Calculated properties

DD-RSH-CAM gives strontium incorporated on the arsenic sublattice (SrAs) in As2Se3 (arsenic(III) selenide) (C2/m) (on the 4i site with 3 Se neighbours at a mean 2.47 Å) a distance from the Sr atom to its nearest neighbour, Se (charge -1) of 3.02 Å and a displacement of the Sr atom from the lattice site (charge -1) of 0.73 Å.